Calculated properties

[r2SCAN+D3(BJ)-ATM] monoclinic Mg2Sn2GeO8 (#12), Ga atom occupying a Sn lattice site, 1-in-4 replacement: net spin moment of the cell = 1 μB, largest spin moment on one atom = 0.570 μB
[r2SCAN+rVV10] Na3CrCl6 (P-31c), Se substituting for Cl, 1 in 24 (remark: doubtful): net spin moment of the cell = 11 μB, largest spin moment on one atom = 2.832 μB
[rMS-RPBEl] CaF2 (Fm-3m), O substituting for F, 12.5% O: net spin moment of the cell = 1 μB, largest spin moment on one atom = 0.705 μB
[PBEsol] triclinic Ba6Ni2SiO7 (#1), far configuration: net spin moment of the cell = 4 μB, largest spin moment on one atom = 1.153 μB
[r2SCAN+D3(BJ)] trigonal InGa3Al4Se8 (#156), Fe atom occupying a Ga lattice site (site 3 of 3), 1-in-9 replacement: net spin moment of the cell = 3 μB, largest spin moment on one atom = 3.067 μB
[r2SCAN+rVV10] σ-nickel(II) pyrophosphate, neutral P vacancy, 44-atom simulation cell (remark: not the ground state): net spin moment of the cell = 17 μB, largest spin moment on one atom = 1.769 μB
[mBJ] trigonal CaMnF6 (#149), neutral Mn interstitial, 24-atom simulation cell: net spin moment of the cell = 16 μB, largest spin moment on one atom = 4.321 μB
[PBEsol] 6H-Ba3CaRu2O9, neutral Ca interstitial, 30-atom simulation cell (remark: not the ground state; doubtful: a missing or small moment may come from starting with too little spin, or none): net spin moment of the cell = 6 μB, largest spin moment on one atom = 0.968 μB
[PBEsol+SOC] orthorhombic InAl6N7 (#44), Mg atom occupying an Al lattice site (site 2 of 3), 16.7% Mg substitution (remark: doubtful: the moment doesn't fit the electron count, so bands are partly filled on this k-mesh): net spin moment of the cell = 0.823 μB, largest spin moment on one atom = 0.277 μB, largest orbital moment on one atom, in size = 0.001 μB
[r2SCAN] monoclinic Be2Cd2Zn3S7 (#8), In atom occupying a Cd lattice site (site 2 of 2), 1-in-6 replacement: net spin moment of the cell = 1 μB, largest spin moment on one atom = 0.246 μB
[EV93] cristobalite-like germanium diselenide (#122), Re atom occupying a Ge lattice site, 1-in-10 replacement: net spin moment of the cell = 0.994 μB, largest spin moment on one atom = 0.585 μB
[TASK] tetragonal SnGeSi2O8 (#81), H atom occupying an O lattice site (next to 1 Si), 1-in-16 replacement: net spin moment of the cell = 1 μB, largest spin moment on one atom = 0.397 μB
[DD-r2SCANH] tetragonal MgCd5Te6 (#115), Cl atom occupying a Te lattice site (site 1 of 3), 1-in-12 replacement (remark: doubtful): net spin moment of the cell = 0.000 μB, largest spin moment on one atom = 0.000 μB
[r2SCAN+D3(BJ)] tetragonal K2HgSnSe4 (#121), Au atom occupying a Hg lattice site, 1-in-4 replacement: net spin moment of the cell = 1 μB, largest spin moment on one atom = 0.243 μB
[r2SCAN] Ti4Co7Ge6 (Im-3m), As substituting for Co (6-fold site), 1 in 14 (remark: doubtful): net spin moment of the cell = 18.33 μB
[LDA+U] BaCu2O2 (I41/amd), As substituting for O, 1 in 12: net spin moment of the cell = 0.998 μB, largest spin moment on one atom = 0.333 μB
[OFR2] CdZn7S5Se3 (P3m1), Sb substituting for S (site 2 of 5), 1 in 15 (remark: doubtful: the moment doesn't fit the electron count, so bands are partly filled on this k-mesh): net spin moment of the cell = 0.750 μB, largest spin moment on one atom = 0.177 μB
[r2SCAN] rhombohedral In3GaAs3Sb (#160), Fe atom occupying a Ga lattice site, 1-in-4 replacement (remark: doubtful: the moment doesn't fit the electron count, so bands are partly filled on this k-mesh): net spin moment of the cell = 4.63 μB, largest spin moment on one atom = 3.494 μB
[LAK] NaMgSO4F (C2/c), neutral F vacancy, 32-atom cell: net spin moment of the cell = 1 μB, largest spin moment on one atom = 0.061 μB
[N12] VSbO5 (C2/c), neutral V vacancy, 28-atom cell: net spin moment of the cell = 3.002 μB, largest spin moment on one atom = 0.766 μB
[PBEsol+D3] 4H-SiC (P63mc), Ag substituting for Si (site 1 of 2), 2.78% Ag (remark: doubtful): net spin moment of the cell = 1.025 μB
[LAK] AsP5, neutral P vacancy (site 4 of 5) in a sheet, 30-atom cell: net spin moment of the cell = 1 μB, largest spin moment on one atom = 0.307 μB
[r2SCAN] orthorhombic Ge2N2O (#36), Re atom occupying a Ge lattice site, 12.5% Re substitution: net spin moment of the cell = 1 μB, largest spin moment on one atom = 0.448 μB
[HLE16] akimotoite (magnesium metasilicate), W atom occupying a Si lattice site, 1-in-8 replacement: net spin moment of the cell = 2 μB, largest spin moment on one atom = 1.808 μB
[LDA] CrAl (Pnma), neutral Cr vacancy (next to 8 Al and 6 Cr), 32-atom cell (remark: doubtful: the moment doesn't fit the electron count, so bands are partly filled on this k-mesh): net spin moment of the cell = 5.653 μB, largest spin moment on one atom = 2.296 μB
[PBEsol] MoIn2SbO8 (Cmmm), neutral O vacancy (next to 1 Mo), 24-atom cell (remark: not the ground state; doubtful): net spin moment of the cell = 0.118 μB, largest spin moment on one atom = 0.034 μB
[PBEsol+SOC] monoclinic NiVO4 (#15), neutral O vacancy (3-fold site), 36-atom simulation cell (remark: doubtful: the moment doesn't fit the electron count, so bands are partly filled on this k-mesh): net spin moment of the cell = 6.135 μB, largest spin moment on one atom = 0.982 μB, largest orbital moment on one atom, in size = 0.099 μB
[r2SCAN+rVV10] monoclinic MgCoF5 (#15), neutral Mg vacancy, 28-atom simulation cell (remark: not the ground state): net spin moment of the cell = 16 μB, largest spin moment on one atom = 3.343 μB
[r2SCAN] B-vanadium(V) oxide (#15), Co atom occupying a vanadium lattice site, 1-in-8 replacement: net spin moment of the cell = 2 μB, largest spin moment on one atom = 0.910 μB
[LDA] rhombohedral Li2PdTeO6 (#146), As atom occupying a Te lattice site, 1-in-4 replacement: net spin moment of the cell = 0.937 μB, largest spin moment on one atom = 0.074 μB
[r2SCAN] Co5Ge3 (Cmmm), neutral Ge-on-Co antisite (next to 7 Co and 6 Ge), 32-atom cell (remark: doubtful): net spin moment of the cell = 6.812 μB
[PBEsol] orthorhombic CaSn2O5 (#63), neutral Sn vacancy, 48-atom simulation cell: net spin moment of the cell = 2 μB, largest spin moment on one atom = 0.575 μB